Calculated properties

compound  space group  system  method  remark  result
L10 CoNi  P4/mmm  (110) surface, 5.1 Å film  DFT-LDA  -  magnetization M 1.24 μB per atom
AuCuSn2  P-3m1  (10-10) surface, 14.7 Å film  GGA-PBEsol  -  surface energy per unit area 0.82 J m⁻²
4H hexagonal Ag (0001) surface  -  16.9 Å film  SCC-DFTB (tight binding)  -  density of states N(E) averaged over approximately E_F ± 0.2 eV 0.343 states/eV per atom
rhombohedral BaTiO3  R3m  Fe substituting for Ti, 1 in 7  GGA-PBEsol  -  substitutional energy 6.60 eV
ordered Al0.5Ga0.5As0.25P0.25Sb0.5  Pm, no. 6  Si at the Al position (next to 1 As and 3 Sb), 12.5% Si  GGA-PBE  -  calculated HOMO-LUMO energy gap ΔE_HL 0.000 eV
CuBiOTe  P4/nmm  (100) surface, 8.0 Å film  PBE+D3  -  E_vac − E_CBM 3.69 eV
IrPdGe  P4/nmm  (100) surface, 3.9 Å film  GGA-PBE  -  workfunction 4.95 eV
ilmenite-type ZnSnO3 (0001) surface  -  14.3 Å film  GGA-PBE  -  E_vac − E_CBM 5.18 eV
Zr3Hg  Pm-3n  neutral Zr vacancy, 32-atom cell  GGA-PBEsol  -  density of states N(E) averaged over approximately E_F ± 0.4 eV 0.958 states/eV per atom
osbornite (TiN)  -  -  GGA-PBE  -  density of states N(E) averaged over approximately E_F ± 0.2 eV 0.408 states/eV per atom; mean Fermi speed 7.221 10⁵ m/s
ordered Si0.5Ge0.5  P3m1, no. 156  Co at the Si position (site 1 of 3), 1 in 12  GGA-PBE  doubtful: the moment doesn't fit the electron count, so bands are partly filled on this k-mesh  calculated HOMO-LUMO energy gap ΔE_HL 0.000 eV
PbAs2O6  P-31m, no. 162  -  GGA-PBE  -  cell volume per atom 13.3 A^3/atom
Ni2TiSnO6  R3, no. 146  -  MACE-MPA-0 (machine-learned potential)  -  bulk modulus B 173 GPa
Sc2Nb2AuAg  Cm  (010) surface, 9.1 Å film  GGA-PBE  -  density of states N(E) averaged over approximately E_F ± 0.2 eV 0.935 states/eV per atom
ordered AgBr0.5Cl0.5  P4/mmm, no. 123  -  GGA-PBE  -  static k value 19.5
Fe2P-type Pt2Ge (10-10) surface  P-62m, no. 189  11.8 Å film  GGA-PBE  -  workfunction 4.97 eV
Ti8CN3 (100) surface  Cmmm, no. 65  7.0 Å film  r²SCAN  -  workfunction 3.50 eV
ordered W0.5Mo0.5O3  Pmn21, no. 31  -  GGA-PBE  -  hole conductivity effective mass (directional harmonic mean) 1.772 m_0
tetragonal WSi2  I4/mmm, no. 139  neutral interstitial H atom, 27-atom cell, W-rich  GGA-PBE  doubtful: it includes the strain energy of another functional's geometry  formation energy E_f 1.67 eV
Al2NP  P3m1, no. 156  Mg at the Al position (4-fold site), under +1% of biaxial strain in the (0001) plane (on the ordered crystal's own axes), 1 in 18  HSE  doubtful  total spin moment m_s of the cell 0.007 μ_B; highest spin moment of any atom 0.001 μ_B
sinoite (Si2N2O)  -  (010) slab, 11.0 Å film  RPBE  doubtful: it includes the strain energy of another functional's geometry  surface energy per unit area 1.85 J m⁻²
Hf2ZrTiS8  P2/m  sheet, 1 layer  r2SCAN+rVV10  -  calculated direct gap E_g,dir 0.960 eV
Ag3Zn (111) surface  Pm-3m, no. 221  4.6 Å film  GGA-PBE  -  workfunction 4.36 eV
AlBN2 (010) surface  Cm, no. 8  6.7 Å film  r²SCAN  -  E_vac − E_CBM 2.68 eV